Calculated properties

When a surface O atom (bonded to 3 Al, and to Zn of the adsorbate; 0.1 Å below the adsorbate-free surface's top heavy atom; one of 2 alike) beside reacted ZnMe2 (split into CH3Zn (on O) and CH3 (on Al)) on bare, unpassivated (0001) surface of the α polymorph of Al2O3 (coverage 0.73 × 10¹⁴ cm⁻²) is calculated with r2SCAN+rVV10 (remark: other products may be lower), the shortest O–Al bond is 1.83 Å, the max. O-Al bond distance is 1.97 Å and the bond length between surface O and adsorbate Zn is 2.01 Å.